Relaxed structures from a DFT study of these cases:
- Zn on In's site with added H near the interface of amorphous HfO2 on amorphous In2O3
- Zn on In's site near the interface of amorphous HfO2 on amorphous In2O3

They can include metastable forms and reference structures, such as a clean host or a free molecule. Learned potentials proposed many of the starting structures, and made any amorphous part.

A periodic cell (HHf40In51O158Zn), relaxed in r2SCAN:
251
Lattice="11 0 0 0 11 0 0 0 26.2338" pbc="T T T"
O 10.889 9.506 0.012
Hf 7.723 8.15 0.219
Hf 5.576 5.501 0.336
O 9.529 7.169 0.274
O 5.841 9.482 0.259
O 10.991 4.585 0.399
O 3.889 6.472 0.534
In 9.843 0.25 0.642
O 1.069 0.855 0.569
In 1.803 5.711 0.582
O 7.739 0.88 0.744
O 2.721 3.699 0.999
O 2.794 9.696 1.116
In 5.734 0.362 1.392
In 0.76 2.931 1.419
In 4.322 8.314 1.421
O 3.784 1.292 1.597
O 6.506 7.205 1.653
O 8.665 9.358 1.668
O 9.9 2.011 1.895
In 10.717 8.343 1.903
In 7.928 2.901 2.054
O 5.584 4.631 2.117
O 1.507 7.268 2.076
In 2.122 0.172 2.454
O 6.104 2.038 2.636
In 4.191 3.09 2.702
O 1.001 4.78 2.898
O 8.241 4.75 3.079
O 0.193 10.209 3.056
O 5.622 10.181 3.221
O 1.365 1.978 3.292
In 7.492 9.203 3.338
O 4.266 7.512 3.399
In 6.469 5.979 3.478
In 10.149 5.378 3.64
In 2.361 6.46 3.78
O 10.011 7.496 3.758
In 10.28 1.463 3.924
O 8.245 2.027 4.096
O 3.498 4.538 4.175
O 7.143 7.619 4.532
O 2.667 10.582 4.5
In 6.332 0.971 4.574
O 4.344 2.025 4.645
In 1.573 3.627 4.663
O 10.426 3.454 4.781
In 4.232 9.071 4.852
O 7.895 10.464 4.93
In 0.771 9.603 5.026
O 2.221 8.067 5.253
O 6.399 5.059 5.441
In 8.282 3.63 5.5
O 1.274 5.604 5.567
O 10.711 0.492 5.693
O 9.228 5.528 5.698
In 8.918 7.55 5.688
In 4.796 3.744 5.819
In 3.2 0.884 6.138
O 6.687 2.422 6.212
O 5.08 10.699 6.165
O 1.83 2.573 6.441
O 10.331 8.925 6.469
O 4.591 7.934 6.63
In 8.977 10.601 6.665
In 10.769 4.949 7.024
In 2.618 6.748 6.965
In 5.975 6.384 7.204
O 4.168 5.211 7.262
O 7.541 7.896 7.273
O 4.216 2.36 7.447
O 9.63 3.135 7.449
In 0.323 1.614 7.537
O 1.877 10.914 7.613
In 6.018 1.413 7.887
In 5.669 9.367 7.944
O 1.579 5.022 8.145
O 7.388 10.794 8.056
O 10.162 6.497 8.294
O 10.119 0.136 8.4
In 2.968 3.602 8.544
O 1.706 7.727 8.53
O 7.29 5.221 8.609
In 0.376 9.291 8.554
O 4.701 0.036 9.02
In 8.369 7.154 9.073
O 5.657 7.719 9.211
O 1.491 2.171 9.371
In 8.687 3.529 9.368
In 2.659 0.362 9.615
O 6.642 2.462 9.594
In 0.783 6.076 9.74
O 9.584 8.89 9.69
O 10.43 4.409 10.031
In 8.64 10.853 9.995
O 4.06 4.093 10.205
In 6.021 4.592 10.177
H 3.731 7.359 10.25
O 1.376 9.954 10.416
O 9.307 1.856 10.654
O 6.745 10.134 10.807
In 5.583 0.904 10.872
O 3.076 7.101 10.923
In 0.33 2.868 11.106
O 7.938 7.306 11.118
Zn 6.054 8.137 11.09
O 3.59 1.105 11.368
O 7.772 4.338 11.36
O 0.379 7.131 11.467
O 1.63 4.679 11.568
O 5.614 6.043 11.665
In 9.655 8.296 11.815
In 1.908 8.594 11.87
In 3.639 5.28 11.98
O 9.05 10.311 12.061
O 6.702 1.28 12.543
In 8.27 2.662 12.467
In 7.506 5.982 12.744
O 0.93 1.568 12.767
O 10.213 3.665 12.906
In 0.128 5.508 12.924
O 5.895 8.654 13.045
In 3.004 2.201 13.06
O 4.489 3.616 13.136
In 7.163 10.313 13.162
O 0.237 9.028 13.299
O 9.399 6.823 13.415
O 3.177 8.924 13.469
In 10.374 10.915 13.508
O 9.241 1.587 14.043
O 3.848 6.038 14.049
O 1.619 3.894 14.231
O 7.241 3.594 14.262
O 6.421 6.174 14.542
O 3.652 0.943 14.58
Hf 0.143 2.631 14.605
Hf 4.68 7.958 14.571
O 8.839 9.401 14.628
In 2.279 10.332 14.736
Hf 5.373 4.28 14.833
O 0.703 6.376 14.752
O 6.899 0.341 15.141
Hf 10.428 8.003 15.139
O 0.552 0.515 15.168
Hf 2.399 5.498 15.496
Hf 7.944 2.191 15.637
O 9.71 3.61 15.686
O 1.217 8.791 15.697
O 6.276 8.485 15.756
O 3.595 3.859 15.934
O 3.877 9.707 16.049
Hf 4.926 0.569 16.182
O 9.14 6.496 16.219
O 5.899 2.575 16.263
O 3.413 7.14 16.268
Hf 7.125 6.847 16.487
Hf 8.078 10.036 16.473
O 9.161 0.789 16.59
O 0.923 2.446 16.606
O 5.736 5.316 16.724
O 10.011 9.232 16.886
Hf 9.386 4.724 17.293
Hf 2.364 8.516 17.319
Hf 0.127 0.773 17.402
O 1.76 5.054 17.371
O 8.056 3.199 17.503
O 6.266 10.713 17.486
O 3.664 1.139 17.615
Hf 2.59 3.12 17.649
O 7.777 8.351 17.766
O 1.5 10.375 17.889
Hf 6.262 3.954 18.029
O 0.727 7.474 18.099
O 7.657 5.598 18.274
O 4.418 3.411 18.564
O 10.621 4.46 18.781
Hf 10.011 8.602 18.849
O 8.524 10.341 18.816
O 10.095 1.563 19.034
O 1.514 1.662 18.955
Hf 6.6 9.659 19.125
O 3.205 9.026 19.166
Hf 1.234 5.829 19.343
Hf 2.937 0.134 19.364
O 5.84 7.828 19.377
O 2.143 3.887 19.632
O 3.175 6.252 19.583
O 9.065 7.205 19.898
O 4.977 10.701 19.915
Hf 0.251 2.931 20.128
O 6.139 4.459 20.1
Hf 7.153 6.396 20.223
O 10.538 9.921 20.265
Hf 8.963 0.586 20.419
Hf 4.102 3.659 20.531
Hf 4.039 7.67 20.51
O 7.221 1.791 20.588
O 0.497 7.448 20.604
O 3.685 1.691 20.783
O 7.208 10.234 21.056
O 0.304 4.921 21.175
O 1.961 10.736 21.213
O 9.599 2.482 21.34
O 8.447 5.128 21.292
Hf 5.639 0.766 21.529
O 5.492 6.653 21.518
Hf 0.872 9.096 21.74
Hf 7.464 3.48 21.832
Hf 9.916 6.531 21.833
O 1.11 2.468 21.986
O 3.213 4.715 21.985
O 7.816 7.585 21.996
O 2.792 8.056 22.044
O 5.388 2.841 22.155
O 9.338 0.12 22.374
O 10.026 8.522 22.639
O 4.277 10.924 22.735
Hf 2.494 1.063 22.817
Hf 8.061 9.556 22.884
Hf 1.335 4.449 23.011
O 6.476 4.779 23.202
O 0.669 6.468 23.188
Hf 10.249 1.78 23.283
Hf 6.502 6.801 23.385
O 6.806 0.314 23.523
O 8.228 2.774 23.517
Hf 4.456 4.397 23.621
O 6.173 8.831 23.638
O 0.833 0.592 23.815
O 3.012 2.82 23.818
O 1.17 9.036 23.827
O 9.23 6.279 23.897
O 10.771 3.653 23.995
O 4.578 6.435 23.979
Hf 2.638 7.309 24.013
O 2.509 5.229 24.504
Hf 5.046 10.306 24.541
Hf 10.482 7.875 24.688
O 8.594 9.013 24.8
O 3.156 0.434 24.869
O 3.537 8.915 24.917
O 9.382 1.12 25.023
Hf 7.452 1.764 25.107
In 9.41 4.734 25.313
O 6.903 6.56 25.427
O 4.987 3.895 25.522
O 5.498 1.137 25.583
O 1.283 7.364 25.603
Hf 1.795 10.099 25.559
In 3.549 2.251 25.882
O 7.851 3.599 26.19

A periodic cell (HHf40In51O158Zn, charge +1, net moment 1 μB), relaxed in r2SCAN:
251
Lattice="11 0 0 0 11 0 0 0 26.2338" pbc="T T T"
O 10.89 9.506 0.02
Hf 7.727 8.162 0.222
Hf 5.549 5.499 0.313
O 9.529 7.177 0.281
O 5.844 9.484 0.261
O 10.991 4.584 0.399
In 9.849 0.251 0.63
O 1.081 0.851 0.568
In 1.792 5.717 0.597
O 3.874 6.478 0.558
O 7.745 0.879 0.742
O 2.728 3.697 0.998
O 2.796 9.686 1.123
In 5.745 0.358 1.392
In 0.77 2.926 1.404
In 4.336 8.319 1.432
O 3.794 1.285 1.596
O 6.512 7.241 1.688
O 8.657 9.356 1.692
O 9.916 2.006 1.885
In 10.699 8.353 1.912
In 7.941 2.874 2.036
O 5.594 4.628 2.091
O 1.476 7.27 2.099
In 2.132 0.167 2.453
O 6.113 2.036 2.642
In 4.202 3.084 2.689
O 1.005 4.778 2.897
O 8.263 4.71 3.088
O 0.191 10.22 3.072
O 5.628 10.173 3.233
O 1.376 1.974 3.287
In 6.512 5.949 3.443
O 4.251 7.52 3.412
In 7.475 9.145 3.355
In 10.16 5.385 3.642
In 2.366 6.461 3.783
O 9.973 7.501 3.768
In 10.307 1.44 3.906
O 8.267 1.969 4.086
O 3.506 4.521 4.168
O 2.666 10.574 4.508
In 6.344 0.946 4.564
O 4.351 1.992 4.641
O 7.115 7.572 4.588
In 1.579 3.621 4.651
O 10.43 3.448 4.784
In 4.225 9.064 4.866
In 0.773 9.598 5.032
O 7.861 10.399 4.976
O 2.229 8.065 5.281
O 6.408 4.991 5.384
In 8.301 3.598 5.463
O 1.278 5.601 5.56
O 10.719 0.495 5.7
O 9.209 5.526 5.704
In 8.921 7.557 5.713
In 4.786 3.71 5.801
In 3.198 0.88 6.138
O 6.708 2.391 6.205
O 5.069 10.676 6.192
O 1.842 2.581 6.439
O 10.324 8.934 6.482
O 4.616 7.91 6.663
In 8.982 10.626 6.67
In 10.774 4.942 7.003
In 6.03 6.343 7.035
In 2.629 6.736 6.975
O 4.202 5.208 7.238
O 7.495 7.895 7.323
O 4.223 2.359 7.448
In 0.331 1.627 7.532
O 9.634 3.138 7.456
O 1.885 10.923 7.627
In 6.031 1.43 7.896
In 5.665 9.388 7.925
O 1.586 5.024 8.138
O 7.401 10.803 8.11
O 10.177 6.502 8.266
O 10.13 0.15 8.4
In 2.979 3.609 8.538
O 1.712 7.731 8.531
In 0.393 9.305 8.548
O 7.264 5.267 8.588
O 4.712 0.079 9.052
In 8.405 7.141 9.073
O 1.489 2.196 9.368
In 8.681 3.535 9.363
O 5.505 7.909 9.363
In 2.651 0.386 9.628
O 6.638 2.49 9.601
In 0.793 6.085 9.731
O 9.588 8.9 9.677
O 10.404 4.441 10.046
In 8.664 10.864 9.989
O 4.056 4.143 10.2
In 6.011 4.631 10.152
H 3.725 7.414 10.266
O 1.364 9.978 10.419
O 9.303 1.868 10.65
In 5.541 0.934 10.879
O 3.065 7.127 10.926
O 6.685 10.089 10.892
In 0.331 2.892 11.1
O 7.923 7.338 11.097
Zn 6.005 8.165 11.163
O 3.564 1.16 11.385
O 7.733 4.358 11.366
O 0.376 7.144 11.453
O 1.628 4.695 11.559
O 5.609 6.136 11.624
In 9.658 8.305 11.802
In 1.899 8.614 11.869
In 3.632 5.319 11.983
O 9.032 10.314 12.041
O 6.764 1.208 12.476
In 8.278 2.676 12.466
In 7.511 6.018 12.731
O 0.911 1.574 12.753
O 10.209 3.68 12.904
In 0.123 5.525 12.91
In 2.987 2.257 13.092
O 4.505 3.658 13.115
O 5.93 8.599 13.071
In 7.194 10.269 13.235
O 0.23 9.046 13.283
O 9.402 6.842 13.399
O 3.186 8.986 13.448
In 10.409 10.95 13.443
O 9.247 1.581 14.035
O 3.84 6.085 14.04
O 7.22 3.496 14.236
O 1.637 3.872 14.21
O 6.489 6.08 14.543
O 3.658 0.97 14.582
Hf 0.131 2.637 14.607
Hf 4.605 8.005 14.62
O 8.829 9.397 14.622
O 0.705 6.369 14.743
In 2.273 10.365 14.746
Hf 5.398 4.254 14.841
O 6.899 0.337 15.135
Hf 10.428 8.008 15.134
O 0.544 0.526 15.156
Hf 2.406 5.492 15.489
Hf 7.956 2.176 15.652
O 9.694 3.608 15.68
O 6.268 8.459 15.727
O 1.222 8.795 15.682
O 3.599 3.854 15.918
O 3.889 9.7 16.015
Hf 4.928 0.581 16.188
O 9.149 6.492 16.214
O 5.905 2.567 16.275
O 3.405 7.147 16.269
Hf 7.127 6.83 16.472
Hf 8.083 10.026 16.482
O 9.169 0.776 16.593
O 0.919 2.458 16.6
O 5.73 5.309 16.725
O 10.006 9.207 16.879
Hf 9.385 4.726 17.298
Hf 2.336 8.511 17.334
Hf 0.132 0.782 17.403
O 1.771 5.057 17.363
O 8.058 3.197 17.509
O 6.266 10.705 17.477
O 3.66 1.133 17.61
Hf 2.591 3.122 17.65
O 7.756 8.343 17.752
O 1.501 10.375 17.875
Hf 6.265 3.955 18.039
O 0.724 7.47 18.099
O 7.658 5.598 18.27
O 4.418 3.407 18.56
O 10.627 4.459 18.776
O 8.525 10.327 18.808
O 1.515 1.663 18.946
Hf 10.007 8.598 18.856
O 10.096 1.559 19.031
Hf 6.595 9.653 19.124
O 3.201 9.024 19.164
Hf 2.938 0.131 19.37
Hf 1.236 5.825 19.351
O 5.836 7.825 19.388
O 2.144 3.885 19.628
O 3.174 6.253 19.582
O 9.057 7.206 19.897
O 4.976 10.7 19.91
Hf 0.251 2.928 20.129
O 6.135 4.462 20.101
Hf 7.148 6.397 20.231
O 10.539 9.919 20.263
Hf 8.961 0.582 20.415
Hf 4.102 3.653 20.53
Hf 4.038 7.667 20.517
O 7.22 1.788 20.581
O 0.492 7.445 20.603
O 3.683 1.686 20.78
O 7.21 10.229 21.049
O 0.306 4.917 21.173
O 1.961 10.729 21.21
O 9.598 2.477 21.334
O 8.447 5.124 21.289
Hf 5.64 0.762 21.529
O 5.488 6.652 21.533
Hf 0.87 9.092 21.745
Hf 7.465 3.475 21.83
Hf 9.912 6.527 21.837
O 1.111 2.463 21.982
O 3.213 4.713 21.982
O 7.815 7.579 21.997
O 2.787 8.047 22.05
O 5.388 2.837 22.15
O 9.337 0.116 22.367
O 10.024 8.519 22.641
O 4.277 10.916 22.73
Hf 2.494 1.058 22.817
Hf 8.06 9.552 22.883
Hf 1.334 4.445 23.012
O 6.48 4.773 23.204
O 0.657 6.46 23.196
Hf 10.251 1.772 23.277
Hf 6.514 6.792 23.398
O 6.803 0.31 23.512
O 8.23 2.768 23.511
Hf 4.456 4.391 23.615
O 6.179 8.823 23.644
O 0.833 0.583 23.809
O 3.012 2.814 23.815
O 1.169 9.028 23.831
O 9.213 6.279 23.902
O 10.772 3.645 23.993
O 4.591 6.422 24.011
Hf 2.641 7.303 24.021
O 2.51 5.226 24.5
Hf 5.047 10.301 24.538
Hf 10.481 7.87 24.692
O 8.598 9.018 24.804
O 3.157 0.426 24.867
O 3.541 8.909 24.92
O 9.382 1.111 25.014
Hf 7.453 1.759 25.098
In 9.412 4.724 25.306
O 4.984 3.885 25.517
O 6.9 6.565 25.451
O 5.503 1.13 25.58
O 1.285 7.364 25.609
Hf 1.8 10.089 25.562
In 3.549 2.241 25.878
O 7.859 3.584 26.182

A periodic cell (HHf40In51O158Zn, charge +1, net moment 1 μB), relaxed in r2SCAN:
251
Lattice="11 0 0 0 11 0 0 0 26.2338" pbc="T T T"
O 10.89 9.501 0.025
Hf 7.71 8.155 0.238
Hf 5.511 5.545 0.301
O 9.518 7.175 0.292
O 5.84 9.497 0.258
O 10.96 4.568 0.423
O 3.821 6.506 0.53
In 9.83 0.239 0.642
O 1.067 0.851 0.561
O 7.737 0.868 0.74
In 1.757 5.708 0.68
O 2.708 3.699 0.993
O 2.795 9.712 1.129
In 5.73 0.374 1.39
In 0.756 2.902 1.398
In 4.314 8.325 1.446
O 3.782 1.303 1.595
O 6.436 7.233 1.636
O 8.661 9.353 1.69
O 9.898 1.99 1.898
In 10.712 8.363 1.925
In 7.933 2.897 2.034
O 5.548 4.657 2.076
O 1.509 7.315 2.116
In 2.129 0.18 2.469
O 6.103 2.057 2.629
In 4.189 3.105 2.694
O 1.018 4.806 2.884
O 8.241 4.767 2.996
O 0.193 10.225 3.078
O 5.613 10.208 3.233
O 1.363 1.983 3.286
In 6.477 5.964 3.44
O 4.243 7.536 3.426
In 7.471 9.226 3.354
In 10.137 5.354 3.597
In 2.351 6.486 3.819
O 10.051 7.476 3.764
In 10.276 1.452 3.927
O 8.24 2.042 4.095
O 3.497 4.542 4.177
O 7.166 7.594 4.486
O 2.673 10.585 4.51
In 6.33 0.988 4.569
O 4.341 2.027 4.647
In 1.577 3.63 4.651
O 10.434 3.454 4.763
In 4.225 9.076 4.882
In 0.784 9.62 5.049
O 7.891 10.475 4.953
O 2.225 8.079 5.322
O 6.4 5.041 5.411
In 8.282 3.609 5.525
O 1.283 5.607 5.575
In 8.961 7.541 5.64
O 10.694 0.486 5.702
O 9.216 5.509 5.662
In 4.787 3.744 5.821
In 3.195 0.894 6.14
O 6.675 2.416 6.226
O 5.088 10.71 6.185
O 1.817 2.574 6.438
O 10.377 8.906 6.496
O 4.602 7.937 6.664
In 8.976 10.552 6.689
In 10.75 4.944 6.987
In 2.61 6.733 7.002
In 6.015 6.377 7.144
O 7.59 7.922 7.169
O 4.171 5.217 7.255
O 9.617 3.128 7.438
In 0.309 1.604 7.53
O 4.199 2.355 7.468
O 1.877 10.902 7.611
In 5.998 1.392 7.883
In 5.7 9.356 7.921
O 1.534 5.018 8.146
O 7.394 10.785 8.112
O 10.099 6.472 8.288
O 10.117 0.124 8.405
In 2.944 3.614 8.538
O 7.288 5.173 8.583
In 0.391 9.274 8.566
O 1.764 7.685 8.658
O 4.701 10.992 9.031
In 8.279 7.192 9.051
O 5.95 7.679 9.132
O 1.473 2.179 9.366
In 8.649 3.5 9.351
In 2.655 0.379 9.605
O 6.609 2.439 9.599
In 0.641 6.021 9.732
O 9.578 8.873 9.681
H 3.1 7.5 10.045
In 8.64 10.822 10.005
O 10.372 4.361 10.068
O 4.019 4.207 10.178
In 6.004 4.581 10.153
O 1.334 10.008 10.407
O 9.286 1.83 10.655
In 5.574 0.86 10.867
O 6.664 10.027 10.904
O 3.354 7.472 10.991
In 0.321 2.837 11.112
O 7.945 7.301 11.132
Zn 5.944 8.055 11.071
O 3.594 1.193 11.332
O 7.721 4.304 11.382
O 1.624 4.736 11.526
O 0.412 7.142 11.458
O 5.622 6.083 11.618
In 9.658 8.274 11.806
In 3.615 5.432 11.915
In 1.873 8.671 11.882
O 9.037 10.291 12.059
O 6.7 1.249 12.525
In 8.277 2.628 12.468
In 7.504 5.981 12.713
O 0.968 1.576 12.784
O 10.222 3.662 12.915
In 0.153 5.512 12.933
In 3.035 2.279 13.039
O 4.469 3.764 13.144
O 5.92 8.56 13.138
In 7.149 10.28 13.15
O 0.237 9.008 13.304
O 9.413 6.806 13.417
O 3.176 9.167 13.421
In 10.335 10.863 13.559
O 3.572 6.311 13.893
O 9.275 1.568 14.053
O 1.638 3.913 14.2
O 7.278 3.439 14.286
O 6.4 5.992 14.499
O 3.688 1.021 14.587
Hf 0.163 2.632 14.587
Hf 4.459 8.066 14.553
O 8.897 9.402 14.63
O 0.662 6.322 14.831
In 2.261 10.45 14.77
Hf 5.455 4.132 14.859
O 6.944 0.294 15.125
O 0.531 0.533 15.196
Hf 10.431 7.956 15.153
Hf 2.421 5.485 15.464
O 6.338 8.458 15.487
Hf 8.001 2.111 15.68
O 9.724 3.54 15.725
O 1.219 8.833 15.708
O 3.619 3.855 15.908
O 3.893 9.697 16.014
Hf 4.951 0.591 16.19
O 9.067 6.396 16.164
O 5.927 2.513 16.289
O 3.461 7.138 16.271
Hf 7.089 6.733 16.376
Hf 8.089 9.974 16.471
O 9.216 0.693 16.629
O 0.985 2.471 16.587
O 5.745 5.22 16.717
O 9.875 8.915 16.945
Hf 9.379 4.695 17.305
Hf 2.39 8.52 17.321
Hf 0.169 0.835 17.431
O 1.83 5.059 17.373
O 8.075 3.151 17.541
O 6.31 10.785 17.482
O 3.626 1.082 17.591
Hf 2.626 3.132 17.646
O 7.324 8.348 17.569
O 1.377 10.311 17.98
Hf 6.299 3.917 18.079
O 0.836 7.441 18.099
O 7.648 5.592 18.262
O 4.455 3.341 18.573
O 10.657 4.461 18.76
O 8.563 10.17 18.819
O 10.091 1.561 19.033
O 1.526 1.669 18.956
Hf 10.229 8.613 18.967
Hf 6.574 9.677 19.121
O 3.248 9.029 19.157
Hf 1.29 5.808 19.338
Hf 2.944 0.132 19.4
O 5.846 7.876 19.517
O 2.172 3.881 19.627
O 3.22 6.243 19.617
O 9.05 7.286 19.82
O 4.986 10.749 19.907
Hf 0.256 2.937 20.135
O 6.149 4.469 20.109
Hf 7.16 6.415 20.231
Hf 8.973 0.549 20.418
O 10.572 9.997 20.375
Hf 4.12 3.652 20.54
O 7.235 1.796 20.571
O 0.486 7.518 20.575
Hf 4.049 7.664 20.573
O 3.671 1.691 20.809
O 7.218 10.245 21.046
O 0.327 4.945 21.151
O 2.004 10.71 21.231
O 9.61 2.475 21.331
O 8.478 5.143 21.264
Hf 5.662 0.774 21.547
O 5.488 6.612 21.565
Hf 7.493 3.482 21.822
Hf 9.921 6.554 21.842
Hf 0.9 9.113 21.826
O 1.12 2.477 21.98
O 3.225 4.708 21.98
O 7.835 7.577 21.985
O 5.411 2.84 22.145
O 2.788 8.04 22.099
O 9.3 0.142 22.386
O 10.028 8.535 22.666
O 4.288 10.919 22.733
Hf 2.518 1.075 22.818
Hf 8.054 9.561 22.894
Hf 1.341 4.459 23.004
O 6.508 4.767 23.203
O 0.657 6.474 23.172
Hf 10.256 1.778 23.28
Hf 6.542 6.784 23.407
O 6.802 0.305 23.514
O 8.239 2.758 23.502
Hf 4.472 4.399 23.616
O 6.171 8.818 23.627
O 0.837 0.562 23.771
O 3.033 2.819 23.814
O 9.213 6.279 23.89
O 1.173 9.011 23.89
O 10.778 3.657 23.988
O 4.622 6.417 24.061
Hf 2.646 7.291 24.084
O 2.523 5.22 24.475
Hf 5.048 10.297 24.547
Hf 10.47 7.871 24.72
O 8.576 9.012 24.813
O 3.158 0.442 24.864
O 3.537 8.918 24.95
O 9.396 1.114 25.021
Hf 7.461 1.76 25.103
In 9.406 4.727 25.308
O 6.928 6.546 25.447
O 4.989 3.896 25.516
O 5.504 1.138 25.573
O 1.247 7.292 25.623
Hf 1.8 10.125 25.582
In 3.564 2.262 25.879
O 7.872 3.563 26.168

A periodic cell (HHf40In51O158Zn, charge +2), relaxed in r2SCAN:
251
Lattice="11 0 0 0 11 0 0 0 26.2338" pbc="T T T"
O 10.883 9.502 0.022
Hf 5.549 5.515 0.322
O 9.521 7.171 0.3
Hf 7.713 8.142 0.253
O 5.828 9.479 0.276
O 10.956 4.572 0.439
O 3.847 6.463 0.527
O 1.066 0.855 0.557
In 9.822 0.236 0.651
O 7.733 0.868 0.747
In 1.77 5.697 0.667
O 2.715 3.691 0.993
O 2.785 9.726 1.117
In 5.738 0.358 1.408
In 0.761 2.896 1.38
In 4.276 8.308 1.392
O 3.799 1.302 1.605
O 6.473 7.19 1.633
O 8.668 9.36 1.694
O 9.902 1.994 1.898
In 10.736 8.369 1.916
In 7.936 2.896 2.043
O 5.588 4.63 2.095
O 1.541 7.328 2.091
In 2.139 0.192 2.46
O 6.123 2.039 2.647
In 4.215 3.097 2.704
O 1.043 4.832 2.881
O 8.257 4.751 3.036
O 0.212 10.236 3.071
O 1.378 2 3.276
O 5.649 10.221 3.275
In 6.494 5.97 3.447
O 4.266 7.541 3.383
In 7.504 9.236 3.372
In 10.156 5.37 3.579
In 2.38 6.5 3.795
O 10.072 7.493 3.755
In 10.303 1.475 3.923
O 8.269 2.044 4.11
O 3.536 4.547 4.175
O 7.187 7.6 4.494
O 2.715 10.612 4.502
In 6.374 0.998 4.598
In 1.612 3.652 4.63
O 4.392 2.035 4.67
O 10.468 3.479 4.776
In 4.258 9.091 4.829
In 0.824 9.646 5.029
O 7.921 10.469 4.994
O 2.255 8.101 5.294
O 6.429 5.05 5.424
In 8.304 3.636 5.508
O 1.331 5.632 5.564
In 8.995 7.574 5.635
O 10.734 0.513 5.695
O 9.234 5.543 5.651
In 4.822 3.747 5.836
In 3.263 0.907 6.143
O 5.146 10.716 6.195
O 6.728 2.417 6.261
O 1.905 2.612 6.418
O 10.433 8.931 6.492
O 4.637 7.937 6.595
In 9.02 10.566 6.706
In 10.785 4.999 6.948
In 2.661 6.754 6.968
In 6.046 6.405 7.129
O 7.631 8.03 7.157
O 4.197 5.226 7.256
O 9.682 3.186 7.45
In 0.367 1.687 7.472
O 4.252 2.353 7.512
O 1.956 10.929 7.599
In 5.763 9.393 7.82
In 6.082 1.466 7.985
O 1.545 5.041 8.141
O 10.248 0.17 8.348
O 10.107 6.52 8.264
O 7.489 10.834 8.255
In 2.987 3.661 8.521
In 0.474 9.29 8.512
O 7.308 5.274 8.601
O 1.828 7.699 8.644
In 8.287 7.269 9.044
O 5.942 7.725 9.042
O 4.787 0.007 9.077
O 1.493 2.238 9.341
In 8.698 3.613 9.332
In 2.674 0.442 9.574
O 6.753 2.571 9.595
In 0.648 6.075 9.695
O 9.642 8.94 9.65
H 3.08 7.514 10.02
In 8.916 10.986 9.955
O 4.043 4.268 10.172
O 10.372 4.472 10.157
In 6.036 4.591 10.171
O 1.364 10.046 10.374
O 9.409 1.926 10.652
Zn 5.64 7.957 10.937
In 5.467 0.657 10.99
O 3.375 7.493 10.96
In 0.37 2.897 11.106
O 7.912 7.394 11.115
O 3.534 1.25 11.339
O 7.742 4.398 11.418
O 0.437 7.173 11.44
O 1.637 4.738 11.563
O 5.97 9.722 11.579
O 5.593 6.119 11.665
In 9.662 8.303 11.758
In 1.884 8.71 11.849
In 3.608 5.412 11.936
O 8.966 10.312 11.971
O 6.84 1.221 12.343
In 8.296 2.697 12.447
In 7.493 6.074 12.707
O 0.925 1.563 12.783
O 10.229 3.682 12.941
In 0.118 5.542 12.895
In 2.993 2.298 13.081
O 4.453 3.764 13.164
In 7.178 10.319 13.212
O 0.228 9.063 13.256
O 9.411 6.868 13.4
O 3.164 9.14 13.434
In 10.332 10.909 13.472
O 3.525 6.291 13.934
O 6.134 8.509 13.901
O 9.244 1.567 14.033
O 1.643 3.858 14.214
O 7.219 3.361 14.267
O 6.469 5.932 14.537
O 3.679 0.989 14.579
Hf 0.128 2.622 14.598
O 8.881 9.442 14.609
Hf 4.249 8.032 14.695
O 0.635 6.31 14.804
In 2.219 10.46 14.778
Hf 5.445 4.124 14.875
O 6.915 0.297 15.127
Hf 10.412 7.964 15.131
O 0.488 0.524 15.192
O 6.327 8.446 15.382
Hf 2.358 5.424 15.487
Hf 7.977 2.11 15.682
O 9.688 3.527 15.725
O 1.211 8.809 15.683
O 3.599 3.836 15.933
O 3.827 9.677 16.059
Hf 4.922 0.599 16.214
O 9.08 6.375 16.175
O 5.901 2.501 16.308
O 3.379 7.1 16.337
Hf 7.112 6.688 16.412
Hf 8.097 9.989 16.486
O 9.2 0.703 16.635
O 0.958 2.463 16.596
O 5.715 5.216 16.739
O 9.851 8.902 16.923
Hf 9.373 4.671 17.323
Hf 0.14 0.835 17.443
O 1.765 5.027 17.38
Hf 2.308 8.518 17.377
O 8.051 3.141 17.545
O 7.249 8.351 17.497
O 6.292 10.787 17.477
O 3.587 1.071 17.598
Hf 2.601 3.112 17.675
O 1.323 10.292 17.99
Hf 6.275 3.904 18.094
O 0.776 7.415 18.103
O 7.642 5.578 18.258
O 4.436 3.317 18.589
O 10.629 4.437 18.79
O 8.543 10.153 18.798
O 10.068 1.551 19.043
O 1.505 1.656 18.968
Hf 10.185 8.603 18.97
Hf 6.553 9.656 19.108
O 3.21 9.031 19.173
Hf 2.925 0.125 19.43
Hf 1.257 5.79 19.362
O 5.827 7.857 19.5
O 2.156 3.871 19.641
O 3.18 6.254 19.598
O 9.003 7.29 19.815
O 4.973 10.731 19.906
O 6.13 4.46 20.114
Hf 0.236 2.92 20.157
Hf 7.137 6.406 20.251
Hf 8.952 0.535 20.428
O 10.54 9.98 20.377
O 7.219 1.785 20.577
Hf 4.11 3.631 20.558
O 0.449 7.498 20.575
Hf 4.03 7.653 20.57
O 3.653 1.671 20.82
O 7.212 10.225 21.035
O 0.31 4.926 21.167
O 1.972 10.706 21.24
O 9.593 2.456 21.344
O 8.467 5.125 21.259
Hf 5.656 0.753 21.556
O 5.468 6.613 21.559
Hf 7.48 3.471 21.832
Hf 0.877 9.097 21.825
Hf 9.903 6.535 21.86
O 1.106 2.462 21.994
O 3.214 4.702 21.982
O 7.819 7.553 21.998
O 2.766 8.035 22.087
O 5.397 2.823 22.151
O 9.289 0.129 22.394
O 10.011 8.52 22.668
O 4.272 10.9 22.734
Hf 2.509 1.066 22.832
Hf 8.043 9.548 22.901
Hf 1.334 4.445 23.018
O 6.488 4.768 23.192
O 0.657 6.467 23.168
Hf 10.245 1.765 23.294
Hf 6.51 6.785 23.415
O 6.787 0.302 23.507
O 8.23 2.76 23.515
Hf 4.458 4.396 23.627
O 6.156 8.818 23.625
O 0.831 0.556 23.797
O 3.019 2.816 23.818
O 9.224 6.262 23.9
O 1.16 9.008 23.884
O 10.773 3.642 24.003
O 4.594 6.419 24.037
Hf 2.629 7.286 24.075
O 2.513 5.212 24.488
Hf 5.037 10.292 24.552
Hf 10.463 7.863 24.725
O 8.566 8.998 24.814
O 3.159 0.442 24.865
O 9.38 1.108 25.029
O 3.524 8.909 24.955
Hf 7.449 1.761 25.114
In 9.406 4.716 25.318
O 6.921 6.544 25.437
O 5 3.882 25.516
O 5.503 1.121 25.584
O 1.242 7.287 25.622
Hf 1.784 10.134 25.57
In 3.571 2.255 25.886
O 7.857 3.571 26.181
